r2SCAN meta-GGA predicts that a (20-21) slab of ordered Zr0.5Ti1.5CrMn3 (space group P3m1) has a surface energy σ of 2.02 J m-2.
r2SCAN meta-GGA predicts that Ag3Al7O12 (space group P-31m) has a magnetic moment of 0.00 μB/atom.
HSE06 hybrid DFT gives CrVO4 (space group Cc) a magnetic moment of 0.50 μB/atom.
r2SCAN+U+rVV10 predicts that Fe3O3(OH)3·H2O (space group P2_1) has a G-modulus of 65 GPa and an E of 165 GPa.
r2SCAN+U gives Lu5Cu3O12 (space group Pc) a mean atomic volume of 12.4 Å^3/atom.
DFT (PBEsol) predicts that a (101) slab of Be2Sb2O7 (space group P-1) has a surface energy σ of 1.03 J m-2.
r2SCAN meta-GGA gives HfAl4GeSb (space group Amm2) a mean atomic volume of 20.3 Å^3/atom.
r2SCAN meta-GGA gives BaZnW2Te6 (space group P1) a mean atomic volume of 32.2 Å^3/atom.
r2SCAN+rVV10 gives Ag3ZrNbS5 (space group P3) (without spin polarization) a formation energy per atom of -0.90 eV per atom.
r2SCAN meta-GGA gives Li2MoTe3 (space group Cm) a mean atomic volume of 24.0 Å^3/atom.
r2SCAN meta-GGA predicts that a (101) slab of WMnB (space group Fmmm) has an E_vac − EF of 3.82 eV.
r2SCAN meta-GGA predicts that In2AlN2 (space group Pm) has a magnetic moment of 0.00 μB/atom.
r2SCAN+rVV10 gives LiCr4Se5 (space group I4/m) a magnetic moment of 1.50 μB/atom.
r2SCAN+U predicts that NiWO4 (space group P312) has a density ρ of 8.09 g cm⁻³.
r2SCAN meta-GGA predicts that Co2RhGa4 (space group I4/mmm) has a calculated band gap of 0.00 eV.
r2SCAN+rVV10 gives Mg3WP4 (space group C2/c) a mean atomic volume of 17.5 Å^3/atom.